Simulation summary

Al4 C4 Cr1 (P21/m), double counting: fixed, bands: r2scan, kelvin: 600
functional: r²SCAN+DMFT at 600 K with a fixed double counting, paramagnetic
paramagnet's gap by DMFT: 0.0 eV
paramagnet's largest lasting local moment along one axis by DMFT: 1.42 μB
largest instantaneous local moment along one axis by DMFT: 2.31 μB

Cr4TcMn5H10 (P4/mmm), double counting: fixed, bands: r2scan, kelvin: 600
functional: r²SCAN+DMFT at 600 K with a fixed double counting, paramagnetic
paramagnet's gap by DMFT: 0.0 eV
paramagnet's largest lasting local moment along one axis by DMFT: 0.99 μB
largest instantaneous local moment along one axis by DMFT: 2.27 μB

In1 Mn2 Mo1 (Fm-3m), double counting: fixed, bands: pbesol, kelvin: 600
functional: PBEsol+DMFT at 600 K with a fixed double counting, paramagnetic
paramagnet's gap by DMFT: 0.0 eV
mass enhancement by DMFT: 2.38
electronic heat capacity coefficient γ by DMFT, per formula unit: 37.8 mJ/(mol K²)
paramagnet's largest lasting local moment along one axis by DMFT: 1.19 μB
largest instantaneous local moment along one axis by DMFT: 2.36 μB

B2 Fe1 Nb1 (Pnma), j: 0.4, double counting: fixed, bands: pbesol, kelvin: 600
functional: PBEsol+DMFT at 600 K with J = 0.4 eV and a fixed double counting, paramagnetic
paramagnet's gap by DMFT: 0.0 eV
mass enhancement by DMFT: 1.54
electronic heat capacity coefficient γ by DMFT, per formula unit: 13.9 mJ/(mol K²)
paramagnet's largest lasting local moment along one axis by DMFT: 0.45 μB
largest instantaneous local moment along one axis by DMFT: 1.67 μB

B1 Co7 H9 Sm5 (P4/nmm), double counting: fixed, bands: pbesol, kelvin: 600
functional: PBEsol+DMFT at 600 K with a fixed double counting, paramagnetic
remark: 4f levels left out; 4f moments left out
paramagnet's gap by DMFT: 0.0 eV
mass enhancement by DMFT: 2.62
electronic heat capacity coefficient γ by DMFT, per formula unit: 210.4 mJ/(mol K²)
paramagnet's largest lasting local moment along one axis by DMFT: 1.09 μB
largest instantaneous local moment along one axis by DMFT: 1.70 μB

Co1 Cu1 Fe2 (Fm-3m), u: 7.0, double counting: fixed, bands: pbesol, kelvin: 600
functional: PBEsol+DMFT at 600 K with U = 7 eV and a fixed double counting, paramagnetic
paramagnet's gap by DMFT: 0.0 eV
paramagnet's largest lasting local moment along one axis by DMFT: 2.41 μB
largest instantaneous local moment along one axis by DMFT: 2.67 μB

Mn1 Pd5 Pt3 (P31m), double counting: fixed, bands: r2scan, kelvin: 600
functional: r²SCAN+DMFT at 600 K with a fixed double counting, paramagnetic
paramagnet's gap by DMFT: 0.0 eV
paramagnet's largest lasting local moment along one axis by DMFT: 4.10 μB
largest instantaneous local moment along one axis by DMFT: 4.18 μB

Nb2Si (I4/mcm)
functional: PBEsol+DMFT at 600 K with a fixed double counting, paramagnetic
paramagnet's gap by DMFT: 0.0 eV
mass enhancement by DMFT: 1.09
electronic heat capacity coefficient γ by DMFT, per formula unit: 4.8 mJ/(mol K²)
largest instantaneous local moment along one axis by DMFT: 1.73 μB
paramagnet's largest lasting local moment along one axis by DMFT: 0.09 μB

Co1 Pd5 Te1 (P4/mmm), double counting: fixed, bands: pbesol, kelvin: 600
functional: PBEsol+DMFT at 600 K with a fixed double counting, paramagnetic
paramagnet's gap by DMFT: 0.0 eV
paramagnet's largest lasting local moment along one axis by DMFT: 1.93 μB
largest instantaneous local moment along one axis by DMFT: 2.02 μB

Nb3CrMn2AlSi2 (Amm2), double counting: fixed, bands: r2scan, kelvin: 600
functional: r²SCAN+DMFT at 600 K with a fixed double counting, paramagnetic
paramagnet's gap by DMFT: 0.0 eV
paramagnet's largest lasting local moment along one axis by DMFT: 1.10 μB
largest instantaneous local moment along one axis by DMFT: 2.27 μB

Ba1 Cu2 K1 S6 Ti2 (Amm2), double counting: fixed, bands: r2scan, kelvin: 600
functional: r²SCAN+DMFT at 600 K with a fixed double counting, paramagnetic
paramagnet's gap by DMFT: 0.0 eV
paramagnet's largest lasting local moment along one axis by DMFT: 0.41 μB
largest instantaneous local moment along one axis by DMFT: 1.48 μB

B2 Fe1 Mn3 (Fmm2), double counting: fixed, bands: pbesol, kelvin: 600
functional: PBEsol+DMFT at 600 K with a fixed double counting, paramagnetic
paramagnet's gap by DMFT: 0.0 eV
mass enhancement by DMFT: 2.48
electronic heat capacity coefficient γ by DMFT, per formula unit: 54.7 mJ/(mol K²)
lasting local moment by DMFT: 1.37 μB
instantaneous local moment by DMFT: 2.41 μB

Mg4 N8 Ti3 V1 (R-3m), double counting: fixed, bands: r2scan, kelvin: 600
functional: r²SCAN+DMFT at 600 K with a fixed double counting, paramagnetic
paramagnet's gap by DMFT: 0.0 eV
paramagnet's largest lasting local moment along one axis by DMFT: 0.61 μB
largest instantaneous local moment along one axis by DMFT: 1.68 μB

As1 B1 Mn6 Nb6 Si4 (P-62m), double counting: fixed, bands: r2scan, kelvin: 600
functional: r²SCAN+DMFT at 600 K with a fixed double counting, paramagnetic
paramagnet's gap by DMFT: 0.0 eV
paramagnet's largest lasting local moment along one axis by DMFT: 0.73 μB
largest instantaneous local moment along one axis by DMFT: 2.13 μB

titanium(III) oxide (Ia-3), j: 0.25, double counting: following, bands: r2scan, kelvin: 600
functional: r²SCAN+DMFT at 600 K with J = 0.25 eV, paramagnetic
paramagnet's gap by DMFT: 0.0 eV
paramagnet's largest lasting local moment along one axis by DMFT: 0.86 μB
largest instantaneous local moment along one axis by DMFT: 1.29 μB
measured: Ti2O3 (corundum): band gap = 0.1 eV (approximate, low-temperature semiconducting phase)

Cu8 In6 O16 Rh1 Sn1 (R-3m), double counting: following, bands: pbesol, kelvin: 600
functional: PBEsol+DMFT at 600 K, paramagnetic
paramagnet's gap by DMFT: 0.0 eV
mass enhancement by DMFT: 1.01
electronic heat capacity coefficient γ by DMFT, per formula unit: 3.5 mJ/(mol K²)
paramagnet's largest lasting local moment along one axis by DMFT: 0.03 μB
largest instantaneous local moment along one axis by DMFT: 1.01 μB